Compound; Symmetry; Functional; Result
In7Pt2La; I4/mmm; r²SCAN; "mean atoms-in-molecules (AIM) charge on La 1.23 e; mean atoms-in-molecules (AIM) charge on Pt -1.35 e; mean atoms-in-molecules (AIM) charge on In 0.21 e"
PuBr2Cl5; C2/m; r2SCAN+rVV10; "distance between nearest bromine atoms 2.32 Å; nearest-neighbour Pu–Cl distance 2.46 Å"
Al3Zn2Ag4; C2/m; r²SCAN; "G 34.0 GPa; modulus of elasticity 91.4 GPa; Poisson coefficient 0.35; D_calc 7.30 g/cm3; modulus of hydrostatic compression 97.3 GPa; universal anisotropy index A^U 0.69"
K2BC3N3; Fdd2; r2SCAN shifted to the HSE06 gap; "refractive index along the a axis at 589 nm 1.89; refractive index along the b axis at 589 nm 1.71; refractive index at 589 nm for light polarized along c 2.05"
AlSiAsS; P3m1; r2SCAN+rVV10; "slope of Eg versus pressure -296 meV/GPa; calculated band gap volume deformation potential 7.30 eV; calculated volume deformation potential of the minimum direct band gap 2.49 eV; modulus of hydrostatic compression 24.6 GPa"
Np2PaNa3N6; C2/m; HSE; calculated direct band gap 2.39 eV
Ru6Ca4O19; I23; r²SCAN; "slope of Eg versus pressure -15.5 meV/GPa; calculated band gap volume deformation potential 1.63 eV; calculated volume deformation potential of the minimum direct band gap 1.73 eV; d ln μ/d ln V of the magnetic moment μ 0.45; modulus of hydrostatic compression 105 GPa"
YMg2MnH8; P-3m1; r²SCAN; "mean atoms-in-molecules (AIM) charge on Y 1.99 e; mean atoms-in-molecules (AIM) charge on Mg 1.66 e; mean atoms-in-molecules (AIM) charge on Mn 0.09 e; mean atoms-in-molecules (AIM) charge on H -0.68 e"